Compound & Space group & System & Theory & Remark & Result \\
\hline
CuSCN & P6$_3$mc & As$_\text{S}$ defect, Δμ from equilibrium with the host's decomposition products & r2SCAN with HSE06 band edges & further charges may be stable & energy of formation for net charge 0 with the electron chemical potential at the VBM 1.32 eV; energy of formation for net charge -1 with the electron chemical potential at the VBM 2.60 eV \\
(111) Ni$_2$Zn$_3$Ge surface & Fd-3m & Ni termination above 3 Ge and, on the other side, 3 Zn termination above 3 Ni & r2SCAN & - & mean E$_{surf}$ 1.43 J/m^2; mean direction-averaged surface stress (tensile positive) 1.9 N/m \\
hexagonal GeSb2Te4 & R-3m & Sb vacancy & r2SCAN+rVV10 with HSE06 band edges & - & (0/−) charge transition level above the VBM 0.00 eV; (0/−) charge transition level below the CBM 0.52 eV; (−/2−) charge transition level above the VBM 0.00 eV; (−/2−) charge transition level below the CBM 0.52 eV; (2−/3−) charge transition level above the VBM 0.01 eV; (2−/3−) charge transition level below the CBM 0.52 eV \\
C14H10AgN5O3S2 & P2/c & (0 0 1) surface, O-terminated, with AgNO beneath, from the bulk band edges & r2SCAN+rVV10 & - & EA 4.89 eV \\
2H-WS$_2$ & P6$_3$/mmc & Hf$_\text{W}$ defect & HSE06 & - & (0/−) charge transition level above the VBM 0.29 eV; (0/−) charge transition level below the CBM 1.30 eV; (−/2−) charge transition level above the VBM 0.86 eV; (−/2−) charge transition level below the CBM 0.72 eV \\
Sc$_2$(SeO$_3$)$_3$ & P6$_3$/m & V$_\text{O}$ defect, on the 12i (0.17, 0.75, 0.58) site & r2SCAN with HSE06 band edges & further charges may be stable & (2+/+) charge transition level above the VBM 1.61 eV; (2+/+) charge transition level below the CBM 4.10 eV; (+/0) charge transition level above the VBM 2.34 eV; (+/0) charge transition level below the CBM 3.37 eV \\
Cr$_2$B & Fddd & manganese dissolved at low concentration & r2SCAN & it replaces Cr & dissolution enthalpy under solute-saturated conditions 0.04 eV; misfit volume ΔV 0.9 Å³ per solute atom; magnetic moment of the solute atom 2.1 μ_B \\
(100) ZrCuSi$_2$ surface & P4/nmm & ZrCuSi$_2$ termination above ZrCuSi$_2$ & r2SCAN & - & outward relaxation of surface Zr atoms relative to the slab center -0.08 Å; outward relaxation of surface Cu atoms relative to the slab center -0.07 Å \\
bixbyite In2O3 & Ia-3 & Zn on In's site next to Zr on In's site & HSE06 & shallow levels aren't counted & maximum stable defect charge q 2 e; most negative stable charge state 0 e \\
zinc-blende InP & F-43m & V$_\text{In}$-C$_\text{P}$ complex & HSE06 & C_P–v_In(0) can rearrange into a lower defect; C_P–v_In can rearrange into a lower defect & (0/3−) charge transition level above the VBM 1.13 eV; (0/3−) charge transition level below the CBM 0.22 eV \\
ordered In$_{0.75}$Al$_{0.25}$Sb & I-42m & Sb$_\text{i}$ defect & r2SCAN+rVV10 with HSE06 band edges & - & ZPL position for hole capture by a center of charge 0 0.50 eV; relaxation energy E$_{rel}$ (hole capture, initial charge 0) 0.33 eV \\
(001) Th$_2$N$_2$Te surface & I4/mmm & a half layer of Te termination above Th & r2SCAN & - & specific surface energy 0.71 J/m^2 \\